Calculated properties

Compound, Case, Theory, Remark, Result
CHCNC adsorbed on Al/Ir-terminated IrAl(110), -, rev-vdW-DF2, -, q_ads (Bader) -1.16 e; adsorption-induced work function change at a coverage of one adsorbate per 1.02 nm² -0.06 eV; ω_max of the adsorbate (harmonic) 3003 cm⁻¹
bis(hexafluoroacetylacetonato)copper adsorbed on α-cristobalite SiO2(101) with 4.9 single silanols per nm², "coverage 0.61 per nm², intact", r2SCAN+rVV10, -, adsorbate net charge from Bader analysis -0.06 e; shift in the local vacuum level above the surface upon adsorption 0.04 eV; unsigned net spin moment of the adsorbate by Hirshfeld population analysis 0.99 Bohr magnetons
"AsH3 adsorbed on bare NiSi(010), in the setting Pnma, whose b is the shortest axis", "coverage 0.89 per nm², intact", r2SCAN+rVV10, "the thin slab distorts; the surface is metastable, as it has a lower form; at best metastable, as a reacted form is lower in r2SCAN+rVV10", adsorbate net charge from Bader analysis 0.12 e; work function shift upon adsorption -0.53 eV
CH2CH(C)O(ads) on Mo(321), -, rev-vdW-DF2, -, q_ads (Bader) -1.90 e; adsorption-induced work function change at a coverage of one adsorbate per 1.11 nm² -0.10 eV; ω_max of the adsorbate (harmonic) 2999 cm⁻¹